{"formula": "B4 Be1 Cr3 Si1(110) slab", "sg": "Imm2, #44", "case": "no spin", "xc": "PBEsol", "surface energy σ [J m⁻²]": 2.4}
{"formula": "C3 N3 Rb1 Ru1(110) slab", "sg": "Fm-3m, #225", "xc": "r2SCAN+rVV10", "surface energy σ [J m⁻²]": 1.0}